Simulation summary

Q: What does r2SCAN give for Rb3TlPu2O9 (P-3m1)?
A: The nearest-neighbour bond length d(Pu–O) is 1.92 Å, the nearest-neighbour bond length d(Tl–O) is 2.58 Å and the nearest-neighbour bond length d(Rb–O) is 3.04 Å.

Task: estimate the r2SCAN result for Ti3Ir4In (P4/mmm).
Answer: electric field gradient (EFG) V_zz at indium nuclei 2.86 ×10²¹ V/m², (V_xx − V_yy)/V_zz at the In site 0.00, In NQCC (absolute value) 53.5 MHz and maximum indium nuclear quadrupole resonance (NQR) frequency 8.91 MHz

Task: estimate the r²SCAN+rVV10 result for HfAg2RbBr8 (#2).
Answer: formation energy from the elements -1.13 eV atom⁻¹

Task: estimate the r2SCAN result for Al3FeTi3Ge2 (#189).
Answer: worst-axis ρ_0λ 92.3 ×10⁻¹⁶ Ω m²

Task: estimate the r2SCAN result for CaCuSn (Pnma).
Answer: imaginary part of the interband dielectric function at 0.5 eV 28, imaginary part of the interband dielectric function at 0.75 eV 22, imaginary part of the interband dielectric function at 1 eV 19, imaginary part of the interband dielectric function at 1.25 eV 12, imaginary part of the interband dielectric function at 1.5 eV 11 and imaginary part of the interband dielectric function at 2 eV 17

Task: estimate the r2SCAN result for In2Pd3Sc2 (#166).
Answer: reflectivity at 450 nm 47 %, reflectivity at 550 nm 52 %, reflectivity at 633 nm 54 % and reflectivity at 650 nm 56 %

Q: What does r²SCAN+rVV10 give for iodine oxytrifluoride (#19)?
A: The VB1–VB2 splitting is 0.02 eV.

Task: estimate the HSE06 result for Fe8Sr12O27 (#2).
Answer: max abs(m) in Fe atomic spheres 3.67 Bohr magnetons and max abs(m) in O atomic spheres 0.26 Bohr magnetons

Q: What does r²SCAN+rVV10 give for C34H28N6O2 (#2)?
A: The mean atomic volume is 9.2 Å³/atom.

Q: What does r2SCAN give for RhZnCa2O6 (#14)?
A: The MFA critical temperature T_c is 34 K and the Weiss temperature θ_W is -83 K.

Q: What does r2SCAN give for BaAu2GaGe (I-4m2)?
A: The electron occupation of the 5p subshell per barium atom is 6.0, the band center ε_5p − E_F of occupied Ba states is -13.51 eV, the electron occupation of the 5d subshell per gold atom is 9.6, the band center ε_5d − E_F of occupied Au states is -4.93 eV, the electron occupation of the 4s subshell per gallium atom is 1.5 and the band center ε_4s − E_F of occupied Ga states is -5.98 eV.

Q: What does r2SCAN give for SrRb2P2O6 (#12)?
A: The Sr NQCC (absolute value) is 11.6 MHz, the maximum strontium nuclear quadrupole resonance (NQR) frequency is 1.86 MHz, the electric field gradient (EFG) V_zz at phosphorus nuclei is -0.73 ×10²¹ V/m² and the (V_xx − V_yy)/V_zz at the P site is 0.21.

Task: estimate the r2SCAN result for Zn6Ag5La3 (#71).
Answer: plasma frequency ω_p 3.49 eV, rms Fermi velocity ⟨v_F²⟩^(1/2) 4.47 ×10⁵ m/s, resistivity–mean free path product (ρλ) 19.7 ×10⁻¹⁶ Ω m², smallest principal plasma frequency 3.03 eV, maximum plasma frequency 4.25 eV and electrical resistivity times electron mean free path (ρ·λ) for transport along the best axis 14.0 ×10⁻¹⁶ Ω m²

Q: What does r2SCAN give for Heusler Ru2HfSn (Fm-3m)?
A: The incompressibility is 218 GPa.

Q: What does r²SCAN+U shifted to the HSE06 gap give for UTlK2Br6 (#12)?
A: The long-wavelength limit of the optical refractive index n_∞ is 1.78, the electronic contribution to the dielectric constant is 3.17, the n at 589 nm is 1.84, the long-wavelength Δn is 0.021, the optical birefringence at 589 nm is 0.028 and the Abbe value is 15.

Task: estimate the r²SCAN+rVV10 result for Bi4Ga2In3 (#12).
Answer: plasma frequency ω_p 4.89 eV, rms Fermi velocity ⟨v_F²⟩^(1/2) 7.87 ×10⁵ m/s, resistivity–mean free path product (ρλ) 17.7 ×10⁻¹⁶ Ω m², smallest principal plasma frequency 4.10 eV, maximum plasma frequency 5.45 eV and electrical resistivity times electron mean free path (ρ·λ) for transport along the best axis 14.3 ×10⁻¹⁶ Ω m²

Task: estimate the r²SCAN+rVV10 result for LuKTe2 (#166).
Answer: mean atomic volume 33.7 Å³/atom

Task: estimate the r2SCAN result for RuFeMg2P2 (#72).
Answer: formation energy from the elements -0.53 eV atom⁻¹

Q: What does r2SCAN give for RhCoW2 (#123)?
A: The Bader volume averaged over W sites is 14.4 Å3, the Bader volume averaged over Co sites is 11.8 Å3 and the Bader volume averaged over Rh sites is 15.2 Å3.

Task: estimate the r2SCAN result for V2NiS4 (#227).
Answer: computed energy band gap 0.00 eV

Q: What does r2SCAN give for Ag2RbF3 (#59)?
A: The electron effective mass is 0.51 mₑ.

Q: What does r²SCAN+rVV10 shifted to the HSE06 gap give for OsKRbCl6 (#149)?
A: The computed absorption onset relative to the band gap is 0.02 eV, the direct-transition absorption onset at α = 10 × 10⁴ cm⁻¹ is 2.84 eV, the optical absorption coefficient for vertical transitions at a wavelength of 589 nm is 0.00 per μm and the theoretical maximum power conversion efficiency of a 0.5 μm thick solar cell from direct absorption is 9.4 %.

Q: What does r2SCAN give for MnPd7As2Te2 (I4/mmm)?
A: The nearest-neighbour bond length d(Pd–As) is 2.43 Å, the nearest-neighbour bond length d(Pd–Te) is 2.71 Å and the nearest-neighbour bond length d(Mn–Pd) is 2.78 Å.

Q: What does r2SCAN give for BiGa2Ag2 (#139)?
A: The imaginary part of the interband dielectric function at 3 eV is 9.2 and the imaginary part of the interband dielectric function at 5 eV is 3.4.

Task: estimate the r2SCAN result for ZnGa2TeO6 (C2/c).
Answer: Bader partial charge averaged over Zn sites 1.39 e, Bader partial charge averaged over Ga sites 1.95 e, Bader partial charge averaged over Te sites 2.43 e and Bader partial charge averaged over O sites -1.29 e

Q: What does r2SCAN give for Al2Cu3Zr (#191)?
A: The incompressibility is 134 GPa.

Q: What does r2SCAN give for PtRuCrMo (#47)?
A: The imaginary part of the interband dielectric function at 0.5 eV is 65, the imaginary part of the interband dielectric function at 0.75 eV is 37, the imaginary part of the interband dielectric function at 1 eV is 39, the imaginary part of the interband dielectric function at 1.25 eV is 43, the imaginary part of the interband dielectric function at 1.5 eV is 43 and the imaginary part of the interband dielectric function at 2 eV is 43.

Task: estimate the r²SCAN+U result for dysprosium manganite (#185).
Answer: formation energy from the elements -3.07 eV atom⁻¹

Task: estimate the r2SCAN result for GaIr3Y3 (#63).
Answer: worst-axis ρ_0λ 44.0 ×10⁻¹⁶ Ω m²

Q: What does r2SCAN give for Zn4PtRh2 (#139)?
A: The electron occupation of the 4d subshell per rhodium atom is 8.8, the band center ε_4d − E_F of occupied Rh states is -2.12 eV, the electron occupation of the 5d subshell per platinum atom is 9.3, the band center ε_5d − E_F of occupied Pt states is -3.56 eV, the electron occupation of the 3d subshell per zinc atom is 10 and the band center ε_3d − E_F of occupied Zn states is -7.07 eV.

Task: estimate the r2SCAN result for Al8Cu4Mg (#139).
Answer: NN Cu–Cu separation 2.52 Å, nearest-neighbour bond length d(Cu–Al) 2.53 Å and nearest-neighbour bond length d(Mg–Al) 3.03 Å

Q: What does r²SCAN shifted to the HSE06 gap give for RhSrAtO6 (#149)?
A: The long-wavelength limit of the optical refractive index n_∞ is 2.85, the electronic contribution to the dielectric constant is 8.13, the long-wavelength Δn is 1.042, the optical birefringence at 589 nm is 0.216, the direct-transition absorption onset at α = 1 × 10⁴ cm⁻¹ is 1.66 eV and the computed absorption onset relative to the band gap is 0.19 eV.